[DFT (r2SCAN)] Ba3Au8Ga3 (space group C2/m): electron occupation of the 4p subshell per gallium atom = 2.5, occupied Ga 4p band center relative to the Fermi level = -3.22 eV